DFT results

crystal & system & method & remark & log10 of the reaction probability per collision from the gas (300 °C, if the layer doesn't block it) \\
\hline
dissociation of adsorbed HCOOH to adsorbed HCO and OH on the Ru(0001) surface with CH$_2$CHCHCH$_2$ preadsorbed at a coverage of 2.0 nm⁻² & 1.02 nm² cell & harmonic transition-state theory on rev-vdW-DF2 & this method missed its lab check on clean surfaces' barriers; any barrier to entering the layer is left out & -0.3 \\